{"compound": "gallium mononitride", "system": "tantalum substitutional on gallium, charge +1, spin 1/2, about Cs symmetry, nucleus: Ga with 4 N at 1.93 to 1.97 Å, 3.28 Å from the atom with the most spin, mean of 2 alike", "method": "r2SCAN on HSE06 geometries", "CQ(⁶⁹Ga) [MHz]": 12.5, "net spin within the atom's Voronoi cell [electrons]": 0.008}
{"compound": "β-gallium sesquioxide", "space_group": "C2/m", "system": "oxygen vacancy defect neighboring a carbon substitutional on oxygen, charge -1, spin 1/2, on the O site with 3 Ga at a mean 1.91 Å and the O site with 4 Ga at a mean 2.01 Å, about Cs symmetry, nucleus: Ga with 3 O at 1.86 to 1.89 Å, with the most spin", "method": "DD-PBE0 on HSE06 geometries", "remark": "this charge is never the stable one", "CQ(⁶⁹Ga) [MHz]": -7.84, "net spin within the atom's Voronoi cell [electrons]": 0.533}